{"compound": "tetragonal MnNiAs", "space_group": "P4₂/mmc", "method": "r²SCAN", "remark": "the magnetic order is undecided", "maximum magnetic moment on an individual atom [μ_B]": 3.79, "magnetization [T]": 1.02, "magnitude of the spin polarization at the Fermi level [%]": 35, "energy gain of the FM state over the most stable alternative spin configuration [meV per magnetic atom]": 0.8}